compound; symmetry; system; theory; computed band gap [eV]
(010) AlScIn2N4 surface; Cm; 6.9 Å film; HSEsol; 2.21
Cd3Mg3Te5Se; Cm; -; r2SCAN+D4; 1.99